Task: estimate the DFT-PBEsol result for antimony on the tin site (SbSn) in AgCuNiSn in No. 216 (1 in 8).
Answer: lattice constant a 6.169 angstrom, average distance from the dopant site to its 8 nearest neighbors 2.657 angstrom and change in average atomic volume 0.228 %

Task: estimate the DFT-PBE result for RuNiAl2 in P4/mmm.
Answer: near-Fermi-level density of states (DOS, window half-width ≈ 0.2 eV) 0.345 states/eV per atom and average electron speed at the Fermi level 5.362 10⁵ m/s

Q: What does DFT-PBEsol give for the (11-20) surface of Ba2PCl in R-3m (9.2 Å film)?
A: The ionization potential (IP) is 3.01 eV.

Task: estimate the DFT-PBEsol result for a neutral silicon vacancy defect (VSi) (next to 1 Ge and 3 Si) in ordered Ge0.25Si0.75 in No. 31 (32-atom cell).
Answer: mean radial displacement of the defect's first coordination shell (positive outward) -0.175 angstrom and maximum atomic displacement in the host lattice 0.288 angstrom

Q: What does DFT-r2SCAN give for Sc2AsPO8 in No. 119?
A: The calculated largest eigenvalue gap in the neighborhood of the Fermi level is 5.037 eV and the calculated gap between the highest occupied and lowest unoccupied levels is 5.037 eV.

Task: estimate the rev-vdW-DF2 result for Ga2S2Se in No. 9 (remark: doubtful: it includes the strain energy of another functional's geometry).
Answer: formation enthalpy -0.70 eV/atom

Task: estimate the MS2 result for a (10-10) slab of hcp aluminium in No. 194 (4.9 Å film).
Answer: near-Fermi-level density of states (DOS, window half-width ≈ 0.4 eV) 0.447 states/eV per atom

Q: What does DFT (LDA) give for phosphorus on the sulfur site (PS) (site 1 of 3) in ordered W0.5Mo0.5S1.5Te0.5 in No. 156 (1 in 12) (remark: doubtful: it includes the strain energy of another functional's geometry)?
A: The substitution energy E_sub is 1.59 eV.